{"compound": "CdHg2Te3", "space_group": "F222", "method": "PET-OMAD-S (machine-learned potential)", "atomic volume [Å³/atom]": 26.6}
{"compound": "Sn4Hg3PbSe2Te6", "space_group": "Pm", "method": "PET-OMAD-S (machine-learned potential)", "atomic volume [Å³/atom]": 28.6}